Calculated properties

We ran transition-state theory on r²SCAN+rVV10 on the etch step (*Ge)SiH3 + *Ge-H → *Ge + *Ge + SiH4(g) (SiH4 leaving, with a neighbour's H; once the site has reacted with 2 H2) on Si0.5Ge0.5(100)-(2×1), with one H on each dimer atom (at the Si that starts bonded to H at 1.48, H at 1.48, H at 1.49 and Ge at 2.39 Å, whose 2.39 Å bond breaks, 1.22 nm² cell) (remark: this method missed its lab check on barriers; one random arrangement of the alloy) and found that its log10 of the barrier-crossing rate constant in s⁻¹ at 25 °C is -11.5, its log10 of the barrier-crossing rate constant in s⁻¹ at 250 °C is -0.6 and its log10 of the barrier-crossing rate constant in s⁻¹ at 600 °C is 5.3.
When the reaction (O)2SiHCl* + H2O → (O)2SiH(OH)* + HCl (co-reactant's ligand exchange; following O-H* + SiHCl3 → O-SiHCl2* + HCl and then O-H* + O-SiHCl2* → (O)2SiHCl* + HCl; the grafted Si is bonded to two O of the surface) on amorphous SiO2 with 4.1 OH per nm² (1.45 nm² cell) is calculated with transition-state theory on HSE06-D3(BJ)//r²SCAN+rVV10 (remark: r2SCAN+rVV10 missed its lab check on barriers; one patch of a glass that a learned potential made; the saddle may be that of another motion), the log10(k_f/s⁻¹) at 300 °C starting from the adsorbed pre-reaction complex is 2.9 and the log10(k_f/s⁻¹) at 400 °C starting from the adsorbed pre-reaction complex is 4.0.
When the reaction AsH2C(CH3)3(g) + CH3* → AsHC(CH3)3* + CH4(g) (exchange with a surface group; the molecule's H atom bonds to the surface group's C atom, and the rest of the molecule stays on the surface) at a surface Al atom on otherwise clean AlAs(110) (a neighbouring As bears H, 1.36 nm² cell) is calculated with transition-state theory on r²SCAN+rVV10 (remark: not checked against measurements), the lg(k/s⁻¹), adsorbed state → TS, at 400 °C is 4.5, the lg(k/s⁻¹), adsorbed state → TS, at 550 °C is 6.0 and the lg(k/s⁻¹), adsorbed state → TS, at 700 °C is 7.0.
We ran transition-state theory on HSE06-D3(BJ)//r²SCAN+rVV10 on the reaction O-H* + WF6 → O-WF5* + HF (first ligand exchange) on hydroxylated β-Ga2O3(010), with 5.8 terminal OH and 5.8 bridging OH per nm² (1.37 nm² cell) (remark: r2SCAN+rVV10 missed its lab check on barriers; a higher saddle may lie on the way; a lower path may exist; a more strongly bound state lies off this path) and found that its lg(k/s⁻¹), adsorbed state → TS, at 100 °C is 6.0, its lg(k/s⁻¹), adsorbed state → TS, at 200 °C is 7.3, its lg(k/s⁻¹), adsorbed state → TS, at 300 °C is 8.2 and its lg(k/s⁻¹), adsorbed state → TS, at 400 °C is 8.8.
When the etch step *PH2 + *PH → *P + PH3(g) (PH3 forming from PH2 and a neighbouring PH; once the site has reacted with 3 HF) on clean GaP(110) surface (simulation box with 1.25 nm² in-plane area) is calculated with transition-state theory on r²SCAN+rVV10 (remark: not checked against measurements; the initial surface may have a lower form; the products lie above the transition state), the log10 of the barrier-crossing rate constant in s⁻¹ at 25 °C is 0.7, the log10 of the barrier-crossing rate constant in s⁻¹ at 250 °C is 6.1 and the log10 of the barrier-crossing rate constant in s⁻¹ at 600 °C is 8.9.
We ran transition-state theory on RPBE//r²SCAN+rVV10 on the reaction C(CH3)3* → H* + CH2C(CH3)2(g) (β-hydride elimination; the group's β H atom goes to a surface Ga atom that is two bonds from its site) at the two atoms of one dimer (Ga-C(CH3)3 and bare As) on otherwise clean GaAs(001) c(4×4)α (site: central dimer of a block, cell area: 1.28 nm²) (remark: not checked against measurements) and found that its log10(k/s⁻¹) at 400 °C is 0.4, its log10(k/s⁻¹) at 550 °C is 2.7 and its log10(k/s⁻¹) at 700 °C is 4.4.
When the reaction OH* + EtOH → OEt* + H2O (surface group's replacement) on anatase TiO2(001) ALD starting surface with 4.7 terminal hydroxyls (OH) per nm² (slab model with a 1.28 nm² lateral cell) is calculated with transition-state theory on rev-vdW-DF2//r²SCAN+rVV10 (remark: not checked against measurements; the products lie above the transition state), the lg(k/s⁻¹), adsorbed state → TS, at 300 °C is 8.9 and the lg(k/s⁻¹), adsorbed state → TS, at 400 °C is 9.5.
When the etch step (*Ge)GeH3 + *Ge-H → *Ge + *Ge + GeH4(g) (GeH4 leaving, with a neighbour's H; once the site has reacted with 2 H2) on Ge(111) with a single hydrogen atom chemisorbed on each first-layer germanium atom (simulation box with 1.25 nm² in-plane area) is calculated with transition-state theory on RPBE//r²SCAN+rVV10 (remark: r2SCAN+rVV10 missed its lab check on barriers), the log10 of the barrier-crossing rate constant in s⁻¹ at 25 °C is -0.3, the log10 of the barrier-crossing rate constant in s⁻¹ at 250 °C is 5.8 and the log10 of the barrier-crossing rate constant in s⁻¹ at 600 °C is 9.0.
We ran transition-state theory on HSE06-D3(BJ)//r²SCAN+rVV10 on the etch step (*C)2(*CH)CH + HF(g) + HF(g) → (*C)2(*CH)CF + HF(g) + H2(g) (HF replacing H, with a second HF as the proton's relay) on diamond(100)-(2×1), with one H on each dimer atom (simulation box with 1.01 nm² in-plane area) (remark: r2SCAN+rVV10 missed its lab check on barriers; the saddle may be that of another motion) and found that its log₁₀[k(25 °C)/s⁻¹] for reaction from the adsorbed complex is -41.5, its log₁₀[k(250 °C)/s⁻¹] for reaction from the adsorbed complex is -18.1 and its log₁₀[k(600 °C)/s⁻¹] for reaction from the adsorbed complex is -5.6.
We ran transition-state theory on r²SCAN+rVV10 on the reaction O-H* + (O)2Zr(NEtMe)2* → (O)3Zr(NEtMe)* + HNEtMe (later ligand exchange; following O-H* + Zr(NEtMe)4 → O-Zr(NEtMe)3* + HNEtMe and then O-H* + O-Zr(NEtMe)3* → (O)2Zr(NEtMe)2* + HNEtMe; the grafted Zr is bonded to four O of the surface) on hydroxylated m-ZrO2(-111) with 4.5 bridging OH per nm² (simulation box cross-sectional area: 1.33 nm2) (remark: this method missed its lab check on barriers; may be largely strain; the products lie above the transition state) and found that its log10 of the rate constant of crossing the barrier from an intermediate in s⁻¹, 100 °C is 4.4, its log10 of the rate constant of crossing the barrier from an intermediate in s⁻¹, 200 °C is 6.1, its log10 of the rate constant of crossing the barrier from an intermediate in s⁻¹, 300 °C is 7.2 and its log10 of the rate constant of crossing the barrier from an intermediate in s⁻¹, 400 °C is 8.0.
We ran transition-state theory on HSE06-D3(BJ)//r²SCAN+rVV10 on the reaction O-H* + WF6 → O-WF5* + HF (first ligand exchange) on hydroxylated bixbyite In2O3(111) (3.4 bridging OH nm⁻²) (slab model with a 1.78 nm² lateral cell) (remark: r2SCAN+rVV10 missed its lab check on barriers; other bonds change too; the products lie above the transition state) and found that its lg(k/s⁻¹), adsorbed state → TS, at 100 °C is 3.7, its lg(k/s⁻¹), adsorbed state → TS, at 200 °C is 5.7, its lg(k/s⁻¹), adsorbed state → TS, at 300 °C is 6.9 and its lg(k/s⁻¹), adsorbed state → TS, at 400 °C is 7.8.
When the etch step (*N)3SiF + HF(g) + HF(g) → (*N)2SiF2 + *NH + HF(g) (HF breaking the Si-N back bond, with a second HF as the proton's relay) on amorphous Si3N4 with surface concentrations [F] = 4.3 nm⁻² and [NH] = 4.3 nm⁻² (Si site, starting coordination 1 F (1.58 Å) + 3 N (1.73, 1.77, 1.80 Å), rupture of the 1.80 Å bond, lateral cell area 1.16 nm²) is calculated with transition-state theory on r²SCAN+rVV10 (remark: this method missed its lab check on barriers; a lower path may exist; its edge-sharing tetrahedra may be unusually reactive; one patch of a glass that a learned potential made; one site of one small amorphous model; the surface is metastable, as it has a lower form), the log₁₀[k(25 °C)/s⁻¹] for reaction from the adsorbed complex is -11.0, the log₁₀[k(250 °C)/s⁻¹] for reaction from the adsorbed complex is -1.5 and the log₁₀[k(600 °C)/s⁻¹] for reaction from the adsorbed complex is 3.6.
We ran transition-state theory on ωB97M-V//r²SCAN+rVV10 on the reaction C2H5* + H* → C2H6(g) (recombinative desorption) at two bonded surface atoms (In-C2H5 and P-H) on otherwise clean InP(111)A-2×2 (1.80 nm² cell) (remark: r2SCAN+rVV10 missed its lab check on barriers; a higher saddle may lie on the way) and found that its log10(k/s⁻¹) at 400 °C is -0.7, its log10(k/s⁻¹) at 550 °C is 1.8 and its log10(k/s⁻¹) at 700 °C is 3.6.
When the reaction WF6 → WF5* + F* (dissociative adsorption) on clean (001) facet of monoclinic WO3 (slab model with a 1.08 nm² lateral cell) is calculated with transition-state theory on r²SCAN+rVV10 (remark: this method missed its lab check on barriers), the lg(k/s⁻¹), adsorbed state → TS, at 300 °C is 7.3 and the lg(k/s⁻¹), adsorbed state → TS, at 400 °C is 7.8.
We ran transition-state theory on r²SCAN+rVV10 on the reaction O-H* + WCl6 → O-WCl5* + HCl (first ligand exchange) on hydroxylated α-Al2O3(0001) surface bearing 15.3 bridging OH per nm² (simulation box cross-sectional area: 1.37 nm2) (remark: this method missed its lab check on barriers; a higher saddle may lie on the way; the saddle covers only a later part of the step) and found that its log10 k_forward in s⁻¹ out of the initial state at 100 °C is 10.5, its log10 k_forward in s⁻¹ out of the initial state at 200 °C is 11.0, its log10 k_forward in s⁻¹ out of the initial state at 300 °C is 11.3 and its log10 k_forward in s⁻¹ out of the initial state at 400 °C is 11.6.
We ran transition-state theory on RPBE//r²SCAN+rVV10 on the reaction O-In(NMe2)2* + H2O → O-In(NMe2)(OH)* + HNMe2 (co-reactant's ligand exchange; following O-H* + In(NMe2)3 → O-In(NMe2)2* + HNMe2; the grafted In is bonded to one O and one OH of the surface) on hydroxylated wurtzite ZnO(0001), with 5.6 bridging OH per nm² (1.08 nm² cell) (remark: r2SCAN+rVV10 missed its lab check on barriers; a barrierless path may exist; the polar slab has an unscreened field; the products lie above the transition state; the reference surface relaxed to a lower form; this method's largest rise lies between other states) and found that its log10 of the rate constant in s⁻¹ from an intermediate at 100 °C is 11.6, its log10 of the rate constant in s⁻¹ from an intermediate at 200 °C is 11.9 and its log10 of the rate constant in s⁻¹ from an intermediate at 300 °C is 12.2.
When the reaction Si-H* + Sn(iPr)(NMe2)3 → Si-Sn(iPr)(NMe2)2* + HNMe2 (ligand exchange on a hydrogen-ended surface) on hydrogen-passivated Si(100)-2×1 surface with one H bonded to each dimer Si atom (simulation box cross-sectional area: 1.18 nm2) is calculated with transition-state theory on HSE06-D3(BJ)//r²SCAN+rVV10 with a ωB97M-V cluster correction (remark: not checked against measurements), the log10(k_f/s⁻¹) at 100 °C starting from the adsorbed pre-reaction complex is 4.9, the log10(k_f/s⁻¹) at 200 °C starting from the adsorbed pre-reaction complex is 6.5, the log10(k_f/s⁻¹) at 300 °C starting from the adsorbed pre-reaction complex is 7.6 and the log10(k_f/s⁻¹) at 400 °C starting from the adsorbed pre-reaction complex is 8.4.
We ran transition-state theory on HSE06-D3(BJ)//r²SCAN+rVV10 on the reaction NH2* + N2H4 → NHNH2* + NH3 (surface group's replacement) on amorphous Si2N2O with 1.7 NH2, 3.4 OH and 3.4 NH per nm² (simulation box cross-sectional area: 1.18 nm2) (remark: not checked against measurements; its edge-sharing tetrahedra may be unusually reactive; one patch of a glass that a learned potential made) and found that its log10(k_f/s⁻¹) at 300 °C starting from the adsorbed pre-reaction complex is -0.3 and its log10(k_f/s⁻¹) at 400 °C starting from the adsorbed pre-reaction complex is 1.6.
When the reaction O-H* + (O)2GaMe* → (O)3Ga* + CH4 (later ligand exchange; following O-H* + GaMe3 → O-GaMe2* + CH4 and then O-H* + O-GaMe2* → (O)2GaMe* + CH4; the grafted Ga is bonded to three O of the surface) on hydroxylated monoclinic HfO2(001), with 7.6 bridging OH per nm² (1.06 nm² cell) is calculated with transition-state theory on RPBE//r²SCAN+rVV10 (remark: r2SCAN+rVV10 missed its lab check on barriers; a higher saddle may lie on the way; may be largely strain), the log10 of the barrier-crossing rate constant (k in s⁻¹) at 100 °C is -14.8, the log10 of the barrier-crossing rate constant (k in s⁻¹) at 200 °C is -8.9, the log10 of the barrier-crossing rate constant (k in s⁻¹) at 300 °C is -5.1 and the log10 of the barrier-crossing rate constant (k in s⁻¹) at 400 °C is -2.5.
When the reaction Ga(C2H5)3(g) → Ga(C2H5)2* + C2H5* (dissociative adsorption; Ga(C2H5)2 goes to the N atom and C2H5 to the In atom) at two bonded surface atoms (bare In and bare N) on adsorbate-free InN(11-20) (slab model with a 1.40 nm² lateral cell) is calculated with transition-state theory on r²SCAN+rVV10 (remark: this method missed its lab check on barriers), the lg(k/s⁻¹), adsorbed state → TS, at 400 °C is 10.6, the lg(k/s⁻¹), adsorbed state → TS, at 550 °C is 11.0 and the lg(k/s⁻¹), adsorbed state → TS, at 700 °C is 11.3.
When the etch step *Y + *OH + HF(g) + H2O(g) → *Y-F + H2O(g) + H2O(g) (HF turning OH into H2O, with H2O as the proton's relay) on hydroxylated bixbyite Y2O3(111), with 3.1 bridging OH per nm² (1.94 nm² cell) is calculated with transition-state theory on HSE06-D3(BJ)//r²SCAN+rVV10 (remark: not checked against measurements; a lower path may exist; the products lie above the transition state), the log10 of the rate coefficient in s⁻¹ for crossing the activation barrier from the adsorbed state, 25 °C is 4.5, the log10 of the rate coefficient in s⁻¹ for crossing the activation barrier from the adsorbed state, 250 °C is 8.0 and the log10 of the rate coefficient in s⁻¹ for crossing the activation barrier from the adsorbed state, 600 °C is 9.9.
When the etch step *ReO3 + *Cl → ReO3Cl(g) (the Re is an adatom, and takes Cl from the terrace) on Re(0001) with 5.7 Cl per nm² on its terrace (1.05 nm² cell) is calculated with transition-state theory on RPBE//r²SCAN+rVV10 (remark: not checked against measurements; a higher saddle may lie on the way; the products lie above the transition state), the log10(k/s⁻¹) for barrier crossing at 25 °C is -10.1, the log10(k/s⁻¹) for barrier crossing at 250 °C is -0.5 and the log10(k/s⁻¹) for barrier crossing at 600 °C is 4.6.
When the ligand transfer F* + AlCl(CH3)2 → CH3* + AlFCl(CH3), which hands CH3 to a top La atom (originally bonded to 9 F; already with 2 CH3 in place of as many F) on (0001) LaF3 (periodic surface cell, 1.33 nm² in area) is calculated with transition-state theory on ωB97M-V//r²SCAN+rVV10 (remark: r2SCAN+rVV10 missed its lab check on barriers; a higher saddle may lie on the way; the products lie above the transition state), the log10 of the rate coefficient in s⁻¹ for crossing the activation barrier from the adsorbed state, 150 °C is -12.5, the log10 of the rate coefficient in s⁻¹ for crossing the activation barrier from the adsorbed state, 250 °C is -7.7 and the log10 of the rate coefficient in s⁻¹ for crossing the activation barrier from the adsorbed state, 350 °C is -4.5.
We ran transition-state theory on r²SCAN+rVV10 on the reaction AlMe2(OiPr) → AlMe(OiPr)* + Me* (dissociative adsorption) on bare amorphous InGaZnO4 (1.16 nm² cell) (remark: this method missed its lab check on barriers; a lower path may exist; one patch of a glass that a learned potential made) and found that its log10(k_f/s⁻¹) at 100 °C starting from the adsorbed pre-reaction complex is 7.2, its log10(k_f/s⁻¹) at 200 °C starting from the adsorbed pre-reaction complex is 8.2, its log10(k_f/s⁻¹) at 300 °C starting from the adsorbed pre-reaction complex is 8.9 and its log10(k_f/s⁻¹) at 400 °C starting from the adsorbed pre-reaction complex is 9.3.